First-principles data

* Nb5C4N (space group #12): linear response in r2SCAN EPC constant λ 1.19
* LiInF2 (space group #140): r2SCAN+rVV10 atomic volume 14 Å³ per atom
* Nb4C3Cl2 (space group #164): r2SCAN+rVV10 net magnetic moment μ 0.0 μB per atom
* MnFeAl2 (space group I4/mmm), double counting: fixed, bands: r2scan, kelvin: 600: r2SCAN+DMFT at 600 K with a fixed double counting relative resistivity variation (assumed scattering rate 1/τ → 0.1/τ) 16 %, paramagnetic PF (DMFT, 600 K) 1.0 μW/(cm K²), paramagnetic DMFT electronic thermal conductivity at 600 K 10.4 W/m·K